With LAK, we obtain for Ca2RhZn3 (R-3m, #166) a N(E) within ~0.4 eV of E_F of 0.547 states/eV per atom. With r2SCAN meta-GGA, we obtain for MoCo2Cu (I4/mmm) an elastic modulus C33 of 348.7 GPa, an elastic modulus C44 of 146.9 GPa, a Voigt-Reuss-Hill Poisson ratio ν_VRH of 0.318, a polycrystalline P-wave velocity of 6.367 km s⁻¹, a transverse acoustic velocity v_T in polycrystalline form of 3.291 km s⁻¹ and a Debye temperature from elastic constants of 484.3 K.